Calculated properties

Si (Fd-3m, No. 227), interstitial aluminum atom at a pure-edge Lomer dislocation, Burgers vector 1/2⟨110⟩, line along ⟨110⟩, glide plane (001), core structure: 5/7 ring, one defect per 15.4 Å of line; DFT-r2SCAN (remark: this method missed its lab check; the crystal between the cell's cores is strongly sheared); E_b to the dislocation (E_b > 0 attractive), E_F − E_VBM = 0.21 eV 1.15 eV; E_b to the dislocation (E_b > 0 attractive), E_F − E_VBM = 0.54 eV 1.78 eV